DFT results

According to DFT-r2SCAN, an O atom (bonded to 1 In, 2 Ga and 1 Zn; 2.77 Å from the defect) at an O vacancy holding one H (charge -1; as H on metal; the missing O was bonded to 1 In, 1 Ga and 1 Zn; nearest metals Zn at 2.0 Å, In at 2.1 Å, Ga at 2.2 Å, Ga at 2.6 Å and Ga at 2.9 Å) in amorphous-phase InGaZnO<sub>4</sub> (remark: not checked against measurements; a learned potential made the glass; it may ionize in a larger cell; metals trap two of the electrons, and in HSE06 such forms are almost never as stable as charge +1; without the cell's charged background, about 0.2 eV higher per unit of positive charge; with the core hole its sign may differ) has an initial-state O 1s binding-energy shift (relative to its element's mean in the defect-free film) of 0.01 eV and an initial-state O 1s binding-energy shift (relative to the same atom without the defect) of 0.19 eV.